First-principles data

compound; case; theory; remark; result
regular Si-O bond near the interface of HfO2/SiO2 on Si0.75Ge0.25(001) strained to Si; 0.5 Å into the amorphous SiO2 from interface 1, the upper (001) face of Si0.75Ge0.25 against SiO2, total charge 0, reaction: Si-O + HF → Si-F + H-O; DFT-r2SCAN; "one path at one site in one model; not checked against measurements"; "E_IS − E(site⁰) − E(HF, gas) -0.22 eV; ΔE_TS vs. neutral site + HF(g) 0.75 eV; relative energy of the final state (zero: separated neutral site and HF gas molecule) -0.04 eV"
regular Si-O bond near the interface of Si4O5N2 on Si(001); 0.7 Å into the Si from interface 1, total charge 0, reaction: Si-O + HF → Si-F + H-O; HISS; "one path at one site in one model; not checked against measurements"; "E_IS − E(site⁰) − E(HF, gas) 0.45 eV; ΔE_TS vs. neutral site + HF(g) 0.89 eV; relative energy of the final state (zero: separated neutral site and HF gas molecule) -0.78 eV"
O vacancy near the interface of HfO2/SiO2 on Si(001); 0.3 Å into the Si from interface 1, the upper (001) face of Si against SiO2, total charge 0, reaction: Si-Si + HF → Si-F + H-Si; DFT-r2SCAN; "one path at one site in one model; not checked against measurements"; "E_IS − E(site⁰) − E(HF, gas) 0.10 eV; ΔE_TS vs. neutral site + HF(g) 1.27 eV; relative energy of the final state (zero: separated neutral site and HF gas molecule) -0.40 eV"
regular Si-O bonding site near the all-amorphous interface of SiO2 on InGaZnO4; 0.1 Å into the amorphous InGaZnO4 from interface 2, total charge 0, reaction: Si-O + HF → Si-F + H-O; HISS; "one path at one site in one model; may include a change elsewhere in the stack; not checked against measurements"; "E_IS − E(site⁰) − E(HF, gas) 0.07 eV; ΔE_TS vs. neutral site + HF(g) 1.48 eV; relative energy of the final state (zero: separated neutral site and HF gas molecule) 0.34 eV"
normal As-As bond close to the interface between Al2O3 and the As-terminated In0.5Ga0.5As(001) surface; 1.2 Å into the In0.5Ga0.5As from interface 1, the upper As-terminated (001) face of In0.5Ga0.5As against Al2O3, total charge 0, reaction: among the atoms of As-As + HF, a step that breaks As-As, Al-O and F-H and forms As-As, As-H, Al-F and Al-F; r2SCAN+rVV10; "one path at one site in one model; an end point may not be fully relaxed; the path dips below its start; not checked against measurements"; E_IS − E(site⁰) − E(HF, gas) -0.38 eV
a regular Ge-Ge bond near the interface of nitrided GeO2 on Ge(001); 1.1 Å into the Ge from interface 2, total charge 0, reaction: among the atoms of Ge-Ge + HF, a step that breaks Ge-Ge and F-H and forms Ge-H, Ge-H and Ge-F; r2SCAN+rVV10; "one path at one site in one model; not checked against measurements"; "E_IS − E(site⁰) − E(HF, gas) -0.20 eV; relative energy of the final state (zero: separated neutral site and HF gas molecule) 0.36 eV"
normal Si–Si bond close to the interface between a nitrided SiO2 film and a (001)-oriented Si substrate; 1.2 Å into the Si from interface 1, total charge 0, reaction: Si-Si + HF → Si-F + H-Si; DFT-HSE06; "one path at one site in one model; not checked against measurements"; "E_IS − E(site⁰) − E(HF, gas) -0.21 eV; ΔE_TS vs. neutral site + HF(g) 1.47 eV; relative energy of the final state (zero: separated neutral site and HF gas molecule) -0.34 eV"
regular In-O bonding site near the all-amorphous interface of HfO2 on In3GaZn2O8; 2.3 Å into the amorphous In3GaZn2O8 from interface 1, total charge 0, reaction: among the atoms of In-O + HF, a step that breaks O-H and forms O-H; DFT-HSE06; "one path at one site in one model; not checked against measurements"; "E_IS − E(site⁰) − E(HF, gas) -0.10 eV; relative energy of the final state (zero: separated neutral site and HF gas molecule) 0.33 eV"